Li$_{8}$TeS$_{3}$ in Pm$\bar{3}$m
functional: DFT-PBEsol
mean high-frequency relative permittivity: 4.299
isotropically averaged refractive index n(λ → ∞): 2.073
birefringence Δn (n$_{e}$ − n$_{o}$): 0.000

Fe$_{4}$LaSr$_{3}$O$_{12}$ in Im$\bar{3}$m, neutral Sr vacancy, supercell size: 40 atoms
functional: DFT-PBEsol
remark: doubtful
electron spin polarization in an energy window around E$_{F}$: -30.57 %
net spin magnetic moment per cell: 25.96 μ_B

Be$_{2}$CdSeS$_{2}$ in Cc
functional: DFT (r2SCAN)
volume: 18.4 Å³/atom

Mg2KRbSb2 in P4mm
functional: hybrid DFT (HSE06)
calculated E$_{gap}$: 1.75 eV

Sc$_{5}$NO$_{5}$ in C2/m, (1 0 0) slab, slab thickness = 9.4 Å
functional: SevenNet-0 (machine-learned potential)
specific surface energy: 1.70 J/m2

MoVTa$_{2}$C$_{2}$ in P3m1, neutral native Mo interstitial, 24 atoms per supercell, pure elements as reference
functional: hybrid DFT (HSE06)
remark: doubtful: it includes the strain energy of another functional's geometry
formation enthalpy: 5.68 eV

CuSrBaGe, (11$\bar{2}$0)-oriented slab, approximately 9 Å thick, indexed in the unit cell of the ordered structure
functional: DFT (LDA)
electronic DOS in a window of about ±0.2 eV centered on the Fermi energy: 0.760 states/eV per atom

scandium orthoniobate in C2/c, (0 1 0) slab, slab thickness = 15.7 Å
functional: GAM
remark: doubtful: the cells may differ in a second way, such as a distortion that only some of them made, so their differences needn't come from the stated change
ionization potential: 6.65 eV